Simulation summary

Compound; Space group; Functional; Result
SrZnHf2N4; Cmcm; r2SCAN meta-GGA; average ħω_LO 62 meV
tetragonal Al2BiAs; I-42d, no. 122; r2SCAN+rVV10; "rms displacement of Al along c at 298 K 0.104 Å; Al RMS displacement ⊥ c at 298 K 0.104 Å; rms displacement of Bi along c at 298 K 0.102 Å; Bi RMS displacement ⊥ c at 298 K 0.098 Å; rms displacement of As along c at 298 K 0.092 Å; As RMS displacement ⊥ c at 298 K 0.095 Å"